Calculated properties

At the r²SCAN level, the (111) surface of ZrCr2 in Cmcm shows a surface energy of 2.0 J m-2.